Crystal	Case	Theory	Remark	O 1s binding energy (referenced to the vacuum level of the adsorbate-free surface, calibrated to one measured line) [eV]	O 1s relative binding energy (substrate line set to zero) [eV]	Final-state (screening) contribution to the O 1s binding energy shift from the substrate line [eV]
(-111)-oriented monoclinic HfO2 after surface hydroxylation (2.3 × 10¹⁴ terminal and 2.3 × 10¹⁴ bridging OH groups/cm²)	O atom (in C2CoNO3; bonded to N) of the adsorbed product of the step Co(CO)3(NO) → Co(CO)2(NO)* + CO, coverage = 0.76/nm2	r2SCAN ΔSCF on r2SCAN+rVV10 geometries	its lab check passed, but had no case like this; the product may have lower forms; less sure, as electrons probably drifted into a level that the hole pulls down	538.30	3.10	0.00